DFT results

orthorhombic Pb3ZnSSe3 (Amm2)
functional: GAM
remark: doubtful: it relaxed to a cell whose proportions differ from the given one's by over 8%
ΔHf: -0.41 eV/atom

Y3CuAl3Ge2 (P-62m), (10-10) surface, 12.0 Å film
functional: GGA-PBEsol
computed energy gap: 0.00 eV

MnAu2Ag6 (C2/m)
functional: GGA-PBEsol
a-axis length: 12.35 Å
unit-cell edge length b: 3.969 Å
lattice parameter c: 6.384 Å
ρ_calc: 12.28 g/cm3
average distance from each atom to its closest neighbor: 2.809 Å
conventional-cell β: 108.7 degrees

rhombohedral Cd3Hg2STe4 (R3m)
functional: GGA-PBEsol
computed energy gap: 0.00 eV

cubic NbGaF6 (Fm-3m)
functional: GGA-PBEsol
reciprocal of the direction-averaged inverse hole effective mass: 0.908 mₑ
VRH shear modulus G: 3.68 GPa
VRH-averaged elastic modulus E: 10.33 GPa
elastic stiffness c11: 35.77 GPa
elastic stiffness c12: 8.79 GPa

rhombohedral PtPd3In4 (R-3m), neutral Pd_In (next to 7 Pd and 1 Pt), supercell size: 32 atoms, reference: pure elements
functional: PET-MAD-S 1.6 (machine-learned potential)
formation energy E_f: 0.13 eV

CoCl3, neutral V_Cl in a sheet, cell size N_atoms = 32
functional: HSE
computed energy gap between occupied and unoccupied states: 0.685 eV
net μ_spin per cell: 3 μB
maximum local spin moment: 1.314 μB

Ca2ZnNAs (P21/m)
functional: GGA-PBEsol
average electron effective mass: 0.68 mₑ

monoclinic HfNb3Pt4Ge4 (Pm)
functional: r²SCAN
D(E) averaged from about 0.4 eV below to about 0.4 eV above EF: 0.517 states/eV per atom
energy of mixing ΔE_mix (reference states: HfPtGe and NbPtGe, both in space group Pnma): -0.208 meV atom⁻¹

Hf2FeCu (Fm-3m), (110) surface, 8.9 Å film
functional: HSE
D(E) averaged from about 0.2 eV below to about 0.2 eV above EF: 0.523 states/eV per atom
spin polarisation in the vicinity of the Fermi level: -21.48 %
maximum local spin moment: 2.330 μB

(0001) hexagonal BaMn3As3 surface (P63/m), 10.2 Å slab
functional: optB88-vdW
remark: doubtful: it includes the strain energy of another functional's geometry
surface formation energy: 1.09 J/m2

hexagonal V4C2PS (P-6m2), neutral Va_V (site 1 of 2), cell size N_atoms = 32
functional: LAK
D(E) averaged from about 0.4 eV below to about 0.4 eV above EF: 0.500 states/eV per atom

(110) tetragonal Mg4ZrZn5 surface (P4/mmm), 9.1 Å slab
functional: HSE
D(E) averaged from about 0.2 eV below to about 0.2 eV above EF: 0.360 states/eV per atom

rhombohedral Ag3NO3Se (R3c), Sn_Se, 1 in every 4 substituted
functional: DD-r2SCANH
remark: doubtful: the k-mesh, or the interpolation on it, may be too coarse
computed energy gap between occupied and unoccupied states: 0.489 eV

(001) orthorhombic YCoAl2 surface (Cmcm), 10.5 Å slab
functional: HSE
remark: doubtful
work function φ: 3.96 eV

Cu2MoCl6 (R-3), sheet, 1 layer
functional: PBEsol+DMFT
largest lasting magnetic moment of any d shell in the paramagnetic regime: 2.229 μB
maximum instantaneous local moment of a d shell: 2.628 μB

tetragonal Zr3Pt4Sb4 (I-42m)
functional: GGA-PBEsol
computed largest energy gap near the Fermi level: 0.988 eV
computed energy gap between occupied and unoccupied states: 0.988 eV

monoclinic ordered Ta0.5Nb1.5O5 (Pm)
functional: BLYP
remark: doubtful
average electron effective mass: 1.20 mₑ

hexagonal NbTe2 (P63/mmc), two-dimensional (2D) nanosheet, 1-layer
functional: r²SCAN
remark: doubtful: it includes the strain energy of another functional's geometry
ΔHf: -0.48 eV/atom

O1-NiO2 (P-3m1), P_O, 1 in every 18 substituted
functional: r2SCAN+rVV10
substitution energy E_sub: -1.50 eV

(001) tetragonal Zr2N surface (I41/amd), 11.9 Å slab
functional: vdW-DF
work function φ: 2.86 eV

HfSn4S9Se, neutral V_S (site 9 of 9) in a sheet, supercell size: 30 atoms, reference: pure elements
functional: GGA-PBEsol
formation energy E_f: 1.64 eV

Nb3Ag2 (I4/mmm)
functional: PET-MAD-S 1.6 (machine-learned potential)
lowest q = 0 optical phonon frequency ν_opt (minus sign if imaginary): 102.7 cm^-1

CeCoSb2 (P4/nmm)
functional: GGA-PBEsol
computed energy gap: 0.00 eV